Calculated properties

tetragonal FeGeAl [I4mm] / WC / average DOS within approximately ±0.2 eV of the Fermi level: 0.274 states/eV per atom / mean magnitude of the group velocity on the Fermi surface: 4.236 10⁵ m/s / DOS spin polarization near E_F: 56.70 % / largest on-site spin moment: 1.110 μB
cubic boron nitride [F-43m], +2% biaxial strain in the (111) plane, other dimensions held / PET-OMat-S (machine-learned potential) / strain energy E_s: 14.23 meV per atom / average in-plane stress (tensile positive): 18.47 GPa
hexagonal CuCNTe [P63mc] / LDA / Debye temperature Θ_D from the average sound velocity: 208.8 K
monoclinic FeSe2I [C2/m] / PBEsol / theoretical density: 6.306 g/cm³ / average nearest-neighbor distance: 2.484 Å / a-axis lattice constant: 6.270 Å / lattice parameter b: 3.651 Å / c lattice constant: 8.195 Å / cell angle beta (conventional cell): 106.9 deg